crystal & space group & case & theory & conduction band minimum below the vacuum level [eV] & experiment \\
\hline
BaBi$_2$O$_4$ & C2/m & ultrathin sheet, layer number N = 1 & HISS+SOC & 1.33 & - \\
Pb$_3$Se$_2$Te & P2/m & (1 1 0) slab, slab thickness = 11.4 Å & DFT-PBEsol & 4.23 & - \\
WZ aluminium arsenide & - & (11$\bar{2}$0) slab, slab thickness = 10.0 Å & rSCAN & 3.80 & AlAs (F-43m): electron affinity = 3.5 eV (approximate value) \\
Fr2TlAlF6 & Fm-3m & (110) surface, 6.4 Å film & DFT-PBEsol & 1.78 & - \\
Ge & P43212 & (100) surface, 5.9 Å film, hydrogen-capped & DFT-PBEsol & 3.87 & - \\
SrHOI & Pnma & (1 1 0) slab, slab thickness = 9.2 Å & HISS & 1.95 & - \\
ordered In$_{0.5}$Al$_{0.5}$Se & P$\bar{1}$ & (0 1 0) slab, slab thickness = 15.1 Å & DFT-PBEsol & 4.14 & - \\
diindium pentatelluride(II) & C2/c & ultrathin sheet, 2 monolayers & MS-PBEl & 4.02 & - \\
MgBe$_2$S$_3$ & Cc & (0 1 0) slab, slab thickness = 5.5 Å & LAK & 2.52 & - \\
Pb2HgO2Cl2 & C2/m & (010) surface, 9.7 Å film & TASK & 2.15 & - \\
Al$_5$P$_2$AsSb$_2$ & Imm2 & (1 0 0) slab, slab thickness = 6.1 Å & PBEsol+D3 & 4.94 & - \\
ThNI (thorium nitride iodide) & P4/nmm & ultrathin sheet, layer number N = 1 & HSE06+D3(BJ) & 2.72 & - \\